[DFT-r2SCAN] BaCaAlF7 in P2/c: hole mass along the a-axis = 24 m0
[DFT-r2SCAN] orthorhombic ThGe2 (thorium digermanide) in Cmmm, orthorhombic: worst-axis resistivity scaling figure of merit ρ_0 × λ = 60.2 ×10⁻¹⁶ Ω m²
[r2SCAN+U] Sr3CoNbO7 in Aea2: electron density-of-states effective mass = 1.2 m0, effective DOS N_c (T = 300 K) = 3.4e+19 per cm³, ΔE to next CB (same spin) = 0.77 eV, effective mass of holes = 0.96 m0, m*_DOS,h = 2.7 m0, effective DOS N_v (T = 300 K) = 1.1e+20 per cm³
[DFT-r2SCAN] rhombohedral Au2AgPdCa4 in R-3m, rhombohedral: average volume of calcium atoms by Bader partitioning = 14.0 Å^3, average volume of palladium atoms by Bader partitioning = 31.3 Å^3, average volume of silver atoms by Bader partitioning = 30.3 Å^3, average volume of gold atoms by Bader partitioning = 34.4 Å^3
[r2SCAN+rVV10] rhombohedral CoMnY2 in R3m, rhombohedral: plasma energy = 1.22 eV, root-mean-square Fermi velocity = 1.76 ×10⁵ m/s, ρ_0 × λ = 63.0 ×10⁻¹⁶ Ω m², minimum plasma frequency = 1.17 eV, maximum plasma energy ħω_p = 1.24 eV, product of resistivity and electron mean free path along the most favourable axis = 59.1 ×10⁻¹⁶ Ω m²
[r2SCAN with spin–orbit coupling] monoclinic Ca2(SO4)2·H2O in C2, monoclinic: r2SCAN gap with SOC = 6.67 eV
[r2SCAN+rVV10] SrSn3Sb4 in Pnma: average partial charge on strontium by Bader partitioning = 1.39 e, average partial charge on tin by Bader partitioning = 0.30 e, average partial charge on antimony by Bader partitioning = -0.57 e
[r2SCAN+U] K2UBrCl6 in P1: net spin moment = 0.10 μB per atom
[r2SCAN+rVV10] monoclinic ScKP2Se7 in C2, monoclinic: first-neighbor distance r(P–Se) = 2.18 angstrom, first-neighbor distance r(Sc–Se) = 2.67 angstrom, first-neighbor distance r(K–Se) = 3.39 angstrom
[DFT-r2SCAN] NbFeCoGa in F-43m: rigidity modulus = 100 GPa, E-modulus = 252 GPa, transverse contraction ratio = 0.26, ρ = 8.73 g cm⁻³, B = 176 GPa, universal elastic anisotropy index = 0.28
[DFT-r2SCAN] tetragonal Sn2Pd2Sr in I4/mmm, tetragonal: R at λ = 450 nm = 36 %, R at λ = 550 nm = 45 %, R at λ = 633 nm = 58 %, R at λ = 650 nm = 60 %
[r2SCAN+U] rhombohedral FeU3P6O24 in R3, rhombohedral: average volume of iron atoms by Bader partitioning = 7.4 Å^3, average volume of uranium atoms by Bader partitioning = 15.7 Å^3, average volume of phosphorus atoms by Bader partitioning = 2.9 Å^3, average volume of oxygen atoms by Bader partitioning = 17.2 Å^3